* GaSb at +1.25% strain: HSE with spin-orbit coupling, exact exchange interpolated by composition height of the lowest X or L valley 0.242 eV
* Ga2In2AsSb3 subjected to a strain of −2%: HSE with spin-orbit coupling, exact exchange interpolated by composition height of the lowest X or L valley -0.0106 eV
* In2PSb subjected to a strain of −2%: HSE with spin-orbit coupling, exact exchange interpolated by composition height of the lowest X or L valley 0.560 eV
* GaInAs2 subjected to a strain of −2%: HSE with spin-orbit coupling, exact exchange interpolated by composition height of the lowest X or L valley 0.529 eV
* InAs at +1.2% strain: HSE with spin-orbit coupling, exact exchange interpolated by composition height of the lowest X or L valley 1.20 eV
* Ga4AsSb3 subjected to a strain of +1.8%: HSE with spin-orbit coupling, exact exchange interpolated by composition height of the lowest X or L valley -0.152 eV
* Ga2In2As3P at +1.9% strain: HSE with spin-orbit coupling, exact exchange interpolated by composition height of the lowest X or L valley 0.537 eV